Calculated properties

Within binary-encounter-Bethe (BEB) theory on Hartree-Fock orbitals with an ωB97M-V threshold, gaseous Ga(GeH3)Cl2 (name: dichloro(germyl)gallium) (remark: not checked against measurements) is found to have an electron collisional ionisation rate coefficient in a Maxwellian plasma with kT_e = 2 eV of 2.4e-16 m³/s, an electron collisional ionisation rate coefficient in a Maxwellian plasma with kT_e = 3 eV of 2.4e-15 m³/s, an electron collisional ionisation rate coefficient in a Maxwellian plasma with kT_e = 5 eV of 1.7e-14 m³/s and an electron collisional ionisation rate coefficient in a Maxwellian plasma with kT_e = 10 eV of 9.4e-14 m³/s.
gaseous TaO(OMe) (name: methoxooxotantalum) was studied in binary-encounter-Bethe (BEB) theory on Hartree-Fock orbitals with an ωB97M-V threshold (remark: not checked against measurements; Hartree-Fock's electronic state may differ from DFT's; spin-contaminated), where its electron collisional ionisation rate coefficient in a Maxwellian plasma with kT_e = 2 eV equals 8.3e-16 m³/s, its electron collisional ionisation rate coefficient in a Maxwellian plasma with kT_e = 3 eV equals 4.2e-15 m³/s, its electron collisional ionisation rate coefficient in a Maxwellian plasma with kT_e = 5 eV equals 1.9e-14 m³/s and its electron collisional ionisation rate coefficient in a Maxwellian plasma with kT_e = 10 eV equals 8.1e-14 m³/s.
gaseous SH(OMe) (name: hydrido(methoxo)sulfur) was studied in binary-encounter-Bethe (BEB) theory on Hartree-Fock orbitals with an ωB97M-V threshold (remark: not checked against measurements), where its electron collisional ionisation rate coefficient in a Maxwellian plasma with kT_e = 2 eV equals 2.1e-16 m³/s, its electron collisional ionisation rate coefficient in a Maxwellian plasma with kT_e = 3 eV equals 1.6e-15 m³/s, its electron collisional ionisation rate coefficient in a Maxwellian plasma with kT_e = 5 eV equals 1e-14 m³/s and its electron collisional ionisation rate coefficient in a Maxwellian plasma with kT_e = 10 eV equals 5.3e-14 m³/s.
gaseous c-C6H12 (name: cyclohexane) was studied in binary-encounter-Bethe (BEB) theory on Hartree-Fock orbitals with an ωB97M-V threshold (remark: not checked against measurements), where its electron collisional ionisation rate coefficient in a Maxwellian plasma with kT_e = 2 eV equals 2.5e-16 m³/s, its electron collisional ionisation rate coefficient in a Maxwellian plasma with kT_e = 3 eV equals 2.4e-15 m³/s, its electron collisional ionisation rate coefficient in a Maxwellian plasma with kT_e = 5 eV equals 1.8e-14 m³/s and its electron collisional ionisation rate coefficient in a Maxwellian plasma with kT_e = 10 eV equals 1e-13 m³/s.
gaseous CoCp(OH2) (name: aqua(cyclopentadienyl)cobalt) was studied in binary-encounter-Bethe (BEB) theory on Hartree-Fock orbitals with an ωB97M-V threshold (remark: not checked against measurements; Hartree-Fock's electronic state may differ from DFT's), where its electron collisional ionisation rate coefficient in a Maxwellian plasma with kT_e = 2 eV equals 1.5e-15 m³/s, its electron collisional ionisation rate coefficient in a Maxwellian plasma with kT_e = 3 eV equals 7e-15 m³/s, its electron collisional ionisation rate coefficient in a Maxwellian plasma with kT_e = 5 eV equals 3.1e-14 m³/s and its electron collisional ionisation rate coefficient in a Maxwellian plasma with kT_e = 10 eV equals 1.3e-13 m³/s.
gaseous MoMeF2 (name: difluoro(methyl)molybdenum) was studied in binary-encounter-Bethe (BEB) theory on Hartree-Fock orbitals with an ωB97M-V threshold (remark: not checked against measurements; Hartree-Fock's electronic state may differ from DFT's), where its electron collisional ionisation rate coefficient in a Maxwellian plasma with kT_e = 2 eV equals 1.7e-16 m³/s, its electron collisional ionisation rate coefficient in a Maxwellian plasma with kT_e = 3 eV equals 1.4e-15 m³/s, its electron collisional ionisation rate coefficient in a Maxwellian plasma with kT_e = 5 eV equals 9.2e-15 m³/s and its electron collisional ionisation rate coefficient in a Maxwellian plasma with kT_e = 10 eV equals 5.3e-14 m³/s.
gaseous MoSF3 (name: trifluorosulfidomolybdenum) was studied in binary-encounter-Bethe (BEB) theory on Hartree-Fock orbitals with an ωB97M-V threshold (remark: not checked against measurements; Hartree-Fock's electronic state may differ from DFT's), where its electron collisional ionisation rate coefficient in a Maxwellian plasma with kT_e = 2 eV equals 1.3e-16 m³/s, its electron collisional ionisation rate coefficient in a Maxwellian plasma with kT_e = 3 eV equals 1.1e-15 m³/s, its electron collisional ionisation rate coefficient in a Maxwellian plasma with kT_e = 5 eV equals 8.1e-15 m³/s and its electron collisional ionisation rate coefficient in a Maxwellian plasma with kT_e = 10 eV equals 4.9e-14 m³/s.
gaseous YH(NHMe)2 (name: hydridobis(methylamido)yttrium) was studied in binary-encounter-Bethe (BEB) theory on Hartree-Fock orbitals with an ωB97M-V threshold (remark: not checked against measurements; Hartree-Fock's electronic state may differ from DFT's), where its electron collisional ionisation rate coefficient in a Maxwellian plasma with kT_e = 2 eV equals 7.7e-16 m³/s, its electron collisional ionisation rate coefficient in a Maxwellian plasma with kT_e = 3 eV equals 5e-15 m³/s, its electron collisional ionisation rate coefficient in a Maxwellian plasma with kT_e = 5 eV equals 2.7e-14 m³/s and its electron collisional ionisation rate coefficient in a Maxwellian plasma with kT_e = 10 eV equals 1.2e-13 m³/s.
Within binary-encounter-Bethe (BEB) theory on Hartree-Fock orbitals with an ωB97M-V threshold, gaseous CuCp(py) (name: (cyclopentadienyl)(pyridine)copper) (remark: not checked against measurements; its ionization threshold is unsure; Hartree-Fock's electronic state may differ from DFT's) is found to have an electron collisional ionisation rate coefficient in a Maxwellian plasma with kT_e = 2 eV of 2.1e-15 m³/s, an electron collisional ionisation rate coefficient in a Maxwellian plasma with kT_e = 3 eV of 9.7e-15 m³/s, an electron collisional ionisation rate coefficient in a Maxwellian plasma with kT_e = 5 eV of 4.3e-14 m³/s and an electron collisional ionisation rate coefficient in a Maxwellian plasma with kT_e = 10 eV of 1.9e-13 m³/s.
Within binary-encounter-Bethe (BEB) theory on Hartree-Fock orbitals with an ωB97M-V threshold, gaseous Mn(iPr-amd) (name: (N,N'-diisopropylacetamidinato)manganese) (remark: not checked against measurements; Hartree-Fock's electronic state may differ from DFT's) is found to have an electron collisional ionisation rate coefficient in a Maxwellian plasma with kT_e = 2 eV of 2e-15 m³/s, an electron collisional ionisation rate coefficient in a Maxwellian plasma with kT_e = 3 eV of 9.1e-15 m³/s, an electron collisional ionisation rate coefficient in a Maxwellian plasma with kT_e = 5 eV of 4.3e-14 m³/s and an electron collisional ionisation rate coefficient in a Maxwellian plasma with kT_e = 10 eV of 1.9e-13 m³/s.
Within binary-encounter-Bethe (BEB) theory on Hartree-Fock orbitals with an ωB97M-V threshold, gaseous AlH2(vinyl) (name: dihydrido(vinyl)aluminium) (remark: not checked against measurements) is found to have an electron collisional ionisation rate coefficient in a Maxwellian plasma with kT_e = 2 eV of 2.3e-16 m³/s, an electron collisional ionisation rate coefficient in a Maxwellian plasma with kT_e = 3 eV of 2e-15 m³/s, an electron collisional ionisation rate coefficient in a Maxwellian plasma with kT_e = 5 eV of 1.3e-14 m³/s and an electron collisional ionisation rate coefficient in a Maxwellian plasma with kT_e = 10 eV of 6.6e-14 m³/s.
gaseous NbO2F (name: fluorodioxoniobium) was studied in binary-encounter-Bethe (BEB) theory on Hartree-Fock orbitals with an ωB97M-V threshold (remark: not checked against measurements; Hartree-Fock's electronic state may differ from DFT's), where its electron collisional ionisation rate coefficient in a Maxwellian plasma with kT_e = 2 eV equals 6.5e-17 m³/s, its electron collisional ionisation rate coefficient in a Maxwellian plasma with kT_e = 3 eV equals 7.3e-16 m³/s, its electron collisional ionisation rate coefficient in a Maxwellian plasma with kT_e = 5 eV equals 6.2e-15 m³/s and its electron collisional ionisation rate coefficient in a Maxwellian plasma with kT_e = 10 eV equals 3.9e-14 m³/s.
Within binary-encounter-Bethe (BEB) theory on Hartree-Fock orbitals with an ωB97M-V threshold, gaseous GeH3(CF3) (name: (trifluoromethyl)germane) (remark: not checked against measurements) is found to have an electron collisional ionisation rate coefficient in a Maxwellian plasma with kT_e = 2 eV of 5.9e-17 m³/s, an electron collisional ionisation rate coefficient in a Maxwellian plasma with kT_e = 3 eV of 7e-16 m³/s, an electron collisional ionisation rate coefficient in a Maxwellian plasma with kT_e = 5 eV of 6.2e-15 m³/s and an electron collisional ionisation rate coefficient in a Maxwellian plasma with kT_e = 10 eV of 4.2e-14 m³/s.
gaseous BH2(NCO) (name: (isocyanato)borane) was studied in binary-encounter-Bethe (BEB) theory on Hartree-Fock orbitals with an ωB97M-V threshold (remark: not checked against measurements), where its electron collisional ionisation rate coefficient in a Maxwellian plasma with kT_e = 2 eV equals 7.3e-17 m³/s, its electron collisional ionisation rate coefficient in a Maxwellian plasma with kT_e = 3 eV equals 7.3e-16 m³/s, its electron collisional ionisation rate coefficient in a Maxwellian plasma with kT_e = 5 eV equals 5.8e-15 m³/s and its electron collisional ionisation rate coefficient in a Maxwellian plasma with kT_e = 10 eV equals 3.6e-14 m³/s.
Within binary-encounter-Bethe (BEB) theory on Hartree-Fock orbitals with an ωB97M-V threshold, gaseous ZrO2 (name: zirconium dioxide) (remark: not checked against measurements; Hartree-Fock's electronic state may differ from DFT's) is found to have an electron collisional ionisation rate coefficient in a Maxwellian plasma with kT_e = 2 eV of 2.6e-16 m³/s, an electron collisional ionisation rate coefficient in a Maxwellian plasma with kT_e = 3 eV of 2e-15 m³/s, an electron collisional ionisation rate coefficient in a Maxwellian plasma with kT_e = 5 eV of 1.2e-14 m³/s and an electron collisional ionisation rate coefficient in a Maxwellian plasma with kT_e = 10 eV of 5.8e-14 m³/s.
Within binary-encounter-Bethe (BEB) theory on Hartree-Fock orbitals with an ωB97M-V threshold, gaseous SiH(OMe)2 (name: hydridodimethoxosilicon) (remark: not checked against measurements) is found to have an electron collisional ionisation rate coefficient in a Maxwellian plasma with kT_e = 2 eV of 4.1e-16 m³/s, an electron collisional ionisation rate coefficient in a Maxwellian plasma with kT_e = 3 eV of 2.5e-15 m³/s, an electron collisional ionisation rate coefficient in a Maxwellian plasma with kT_e = 5 eV of 1.4e-14 m³/s and an electron collisional ionisation rate coefficient in a Maxwellian plasma with kT_e = 10 eV of 7.4e-14 m³/s.
gaseous CoF4 (name: cobalt tetrafluoride) was studied in binary-encounter-Bethe (BEB) theory on Hartree-Fock orbitals with an ωB97M-V threshold (remark: not checked against measurements; Hartree-Fock's electronic state may differ from DFT's), where its electron collisional ionisation rate coefficient in a Maxwellian plasma with kT_e = 2 eV equals 7e-18 m³/s, its electron collisional ionisation rate coefficient in a Maxwellian plasma with kT_e = 3 eV equals 1.5e-16 m³/s, its electron collisional ionisation rate coefficient in a Maxwellian plasma with kT_e = 5 eV equals 2.1e-15 m³/s and its electron collisional ionisation rate coefficient in a Maxwellian plasma with kT_e = 10 eV equals 2e-14 m³/s.
Within binary-encounter-Bethe (BEB) theory on Hartree-Fock orbitals with an ωB97M-V threshold, gaseous PH(SiH3) (name: hydrido(silyl)phosphorus) (remark: not checked against measurements) is found to have an electron collisional ionisation rate coefficient in a Maxwellian plasma with kT_e = 2 eV of 3.8e-16 m³/s, an electron collisional ionisation rate coefficient in a Maxwellian plasma with kT_e = 3 eV of 2.8e-15 m³/s, an electron collisional ionisation rate coefficient in a Maxwellian plasma with kT_e = 5 eV of 1.6e-14 m³/s and an electron collisional ionisation rate coefficient in a Maxwellian plasma with kT_e = 10 eV of 7.4e-14 m³/s.
gaseous ZnPh (name: phenylzinc) was studied in binary-encounter-Bethe (BEB) theory on Hartree-Fock orbitals with an ωB97M-V threshold (remark: not checked against measurements), where its electron collisional ionisation rate coefficient in a Maxwellian plasma with kT_e = 2 eV equals 9.9e-16 m³/s, its electron collisional ionisation rate coefficient in a Maxwellian plasma with kT_e = 3 eV equals 5.6e-15 m³/s, its electron collisional ionisation rate coefficient in a Maxwellian plasma with kT_e = 5 eV equals 2.8e-14 m³/s and its electron collisional ionisation rate coefficient in a Maxwellian plasma with kT_e = 10 eV equals 1.2e-13 m³/s.
gaseous As(SiH3)3 (name: tris(silyl)arsine) was studied in binary-encounter-Bethe (BEB) theory on Hartree-Fock orbitals with an ωB97M-V threshold (remark: not checked against measurements), where its electron collisional ionisation rate coefficient in a Maxwellian plasma with kT_e = 2 eV equals 5.8e-16 m³/s, its electron collisional ionisation rate coefficient in a Maxwellian plasma with kT_e = 3 eV equals 4.6e-15 m³/s, its electron collisional ionisation rate coefficient in a Maxwellian plasma with kT_e = 5 eV equals 2.8e-14 m³/s and its electron collisional ionisation rate coefficient in a Maxwellian plasma with kT_e = 10 eV equals 1.4e-13 m³/s.
Within binary-encounter-Bethe (BEB) theory on Hartree-Fock orbitals with an ωB97M-V threshold, gaseous NiCl2(OMe2) (name: dichloro(dimethyl ether)nickel) (remark: not checked against measurements; Hartree-Fock's electronic state may differ from DFT's) is found to have an electron collisional ionisation rate coefficient in a Maxwellian plasma with kT_e = 2 eV of 2.5e-16 m³/s, an electron collisional ionisation rate coefficient in a Maxwellian plasma with kT_e = 3 eV of 2.4e-15 m³/s, an electron collisional ionisation rate coefficient in a Maxwellian plasma with kT_e = 5 eV of 1.8e-14 m³/s and an electron collisional ionisation rate coefficient in a Maxwellian plasma with kT_e = 10 eV of 9.8e-14 m³/s.
gaseous SnEtCl2 (name: dichloro(ethyl)tin) was studied in binary-encounter-Bethe (BEB) theory on Hartree-Fock orbitals with an ωB97M-V threshold (remark: not checked against measurements), where its electron collisional ionisation rate coefficient in a Maxwellian plasma with kT_e = 2 eV equals 4e-16 m³/s, its electron collisional ionisation rate coefficient in a Maxwellian plasma with kT_e = 3 eV equals 3.2e-15 m³/s, its electron collisional ionisation rate coefficient in a Maxwellian plasma with kT_e = 5 eV equals 2.1e-14 m³/s and its electron collisional ionisation rate coefficient in a Maxwellian plasma with kT_e = 10 eV equals 1.1e-13 m³/s.
Within binary-encounter-Bethe (BEB) theory on Hartree-Fock orbitals with an ωB97M-V threshold, gaseous TaF3(NH2) (name: amidotrifluorotantalum) (remark: not checked against measurements; Hartree-Fock's electronic state may differ from DFT's) is found to have an electron collisional ionisation rate coefficient in a Maxwellian plasma with kT_e = 2 eV of 2.1e-16 m³/s, an electron collisional ionisation rate coefficient in a Maxwellian plasma with kT_e = 3 eV of 1.3e-15 m³/s, an electron collisional ionisation rate coefficient in a Maxwellian plasma with kT_e = 5 eV of 8e-15 m³/s and an electron collisional ionisation rate coefficient in a Maxwellian plasma with kT_e = 10 eV of 4.6e-14 m³/s.
gaseous TiCpMe (name: (cyclopentadienyl)(methyl)titanium) was studied in binary-encounter-Bethe (BEB) theory on Hartree-Fock orbitals with an ωB97M-V threshold (remark: not checked against measurements; Hartree-Fock's electronic state may differ from DFT's), where its electron collisional ionisation rate coefficient in a Maxwellian plasma with kT_e = 2 eV equals 1.2e-15 m³/s, its electron collisional ionisation rate coefficient in a Maxwellian plasma with kT_e = 3 eV equals 6.3e-15 m³/s, its electron collisional ionisation rate coefficient in a Maxwellian plasma with kT_e = 5 eV equals 3.1e-14 m³/s and its electron collisional ionisation rate coefficient in a Maxwellian plasma with kT_e = 10 eV equals 1.4e-13 m³/s.
gaseous GeFCl2 (name: dichlorofluorogermyl radical) was studied in binary-encounter-Bethe (BEB) theory on Hartree-Fock orbitals with an ωB97M-V threshold (remark: not checked against measurements), where its electron collisional ionisation rate coefficient in a Maxwellian plasma with kT_e = 2 eV equals 1.3e-16 m³/s, its electron collisional ionisation rate coefficient in a Maxwellian plasma with kT_e = 3 eV equals 1.3e-15 m³/s, its electron collisional ionisation rate coefficient in a Maxwellian plasma with kT_e = 5 eV equals 1e-14 m³/s and its electron collisional ionisation rate coefficient in a Maxwellian plasma with kT_e = 10 eV equals 5.9e-14 m³/s.
gaseous InH(OEt) (name: ethoxohydridoindium) was studied in binary-encounter-Bethe (BEB) theory on Hartree-Fock orbitals with an ωB97M-V threshold (remark: not checked against measurements), where its electron collisional ionisation rate coefficient in a Maxwellian plasma with kT_e = 2 eV equals 4.4e-16 m³/s, its electron collisional ionisation rate coefficient in a Maxwellian plasma with kT_e = 3 eV equals 2.8e-15 m³/s, its electron collisional ionisation rate coefficient in a Maxwellian plasma with kT_e = 5 eV equals 1.6e-14 m³/s and its electron collisional ionisation rate coefficient in a Maxwellian plasma with kT_e = 10 eV equals 7.8e-14 m³/s.
gaseous Al(OH)2 (name: dihydroxoaluminium) was studied in binary-encounter-Bethe (BEB) theory on Hartree-Fock orbitals with an ωB97M-V threshold (remark: not checked against measurements), where its electron collisional ionisation rate coefficient in a Maxwellian plasma with kT_e = 2 eV equals 3.1e-16 m³/s, its electron collisional ionisation rate coefficient in a Maxwellian plasma with kT_e = 3 eV equals 1.8e-15 m³/s, its electron collisional ionisation rate coefficient in a Maxwellian plasma with kT_e = 5 eV equals 9.6e-15 m³/s and its electron collisional ionisation rate coefficient in a Maxwellian plasma with kT_e = 10 eV equals 4.5e-14 m³/s.
Within binary-encounter-Bethe (BEB) theory on Hartree-Fock orbitals with an ωB97M-V threshold, gaseous Zn(O2CH)2 (name: bis(formato)zinc) (remark: not checked against measurements) is found to have an electron collisional ionisation rate coefficient in a Maxwellian plasma with kT_e = 2 eV of 9e-17 m³/s, an electron collisional ionisation rate coefficient in a Maxwellian plasma with kT_e = 3 eV of 9.8e-16 m³/s, an electron collisional ionisation rate coefficient in a Maxwellian plasma with kT_e = 5 eV of 8.2e-15 m³/s and an electron collisional ionisation rate coefficient in a Maxwellian plasma with kT_e = 10 eV of 5.4e-14 m³/s.
Within binary-encounter-Bethe (BEB) theory on Hartree-Fock orbitals with an ωB97M-V threshold, gaseous InMe2(OCH2CF3) (name: dimethyl(2,2,2-trifluoroethoxo)indium) (remark: not checked against measurements) is found to have an electron collisional ionisation rate coefficient in a Maxwellian plasma with kT_e = 2 eV of 2.5e-16 m³/s, an electron collisional ionisation rate coefficient in a Maxwellian plasma with kT_e = 3 eV of 2.2e-15 m³/s, an electron collisional ionisation rate coefficient in a Maxwellian plasma with kT_e = 5 eV of 1.6e-14 m³/s and an electron collisional ionisation rate coefficient in a Maxwellian plasma with kT_e = 10 eV of 9.4e-14 m³/s.
Within binary-encounter-Bethe (BEB) theory on Hartree-Fock orbitals with an ωB97M-V threshold, gaseous ZnH(iPr) (name: hydrido(isopropyl)zinc) (remark: not checked against measurements) is found to have an electron collisional ionisation rate coefficient in a Maxwellian plasma with kT_e = 2 eV of 3.3e-16 m³/s, an electron collisional ionisation rate coefficient in a Maxwellian plasma with kT_e = 3 eV of 2.5e-15 m³/s, an electron collisional ionisation rate coefficient in a Maxwellian plasma with kT_e = 5 eV of 1.6e-14 m³/s and an electron collisional ionisation rate coefficient in a Maxwellian plasma with kT_e = 10 eV of 8e-14 m³/s.
Within binary-encounter-Bethe (BEB) theory on Hartree-Fock orbitals with an ωB97M-V threshold, gaseous AlCl3(OH2) (name: aquatrichloroaluminium) (remark: not checked against measurements) is found to have an electron collisional ionisation rate coefficient in a Maxwellian plasma with kT_e = 2 eV of 2.1e-16 m³/s, an electron collisional ionisation rate coefficient in a Maxwellian plasma with kT_e = 3 eV of 2.2e-15 m³/s, an electron collisional ionisation rate coefficient in a Maxwellian plasma with kT_e = 5 eV of 1.7e-14 m³/s and an electron collisional ionisation rate coefficient in a Maxwellian plasma with kT_e = 10 eV of 9.4e-14 m³/s.
Within binary-encounter-Bethe (BEB) theory on Hartree-Fock orbitals with an ωB97M-V threshold, gaseous GeH2(NMe3) (name: dihydrido(trimethylamine)germanium) (remark: not checked against measurements) is found to have an electron collisional ionisation rate coefficient in a Maxwellian plasma with kT_e = 2 eV of 1.1e-15 m³/s, an electron collisional ionisation rate coefficient in a Maxwellian plasma with kT_e = 3 eV of 6e-15 m³/s, an electron collisional ionisation rate coefficient in a Maxwellian plasma with kT_e = 5 eV of 2.8e-14 m³/s and an electron collisional ionisation rate coefficient in a Maxwellian plasma with kT_e = 10 eV of 1.2e-13 m³/s.